| formula | case | theory | remark | core-level Ge 3d5/2 binding energy (from the vacuum level of the adsorbate-free surface, calibrated to one measured line) [eV] | core-level Ge 3d5/2 binding-energy shift (relative to the substrate's own line) [eV] | initial-state part of the Ge 3d5/2 shift (relative to the substrate's own line) [eV] | final-state (screening) part of the Ge 3d5/2 shift (relative to the substrate's own line) [eV] |
|---|---|---|---|---|---|---|---|
| bare Ge(100), with buckled dimers (p(2×2)) | surface Ge atom (bonded to 3 Ge, and to O of the adsorbate; 0.5 Å below the adsorbate-free surface's top heavy atom) beside intact adsorbed MoO2Cl2, coverage 0.78 per nm² | r2SCAN ΔSCF on r2SCAN+rVV10 geometries | its lab check passed, but had no case like this; a 3p hole stands in for the 3d one | 34.19 | 0.39 | 0.30 | 0.09 |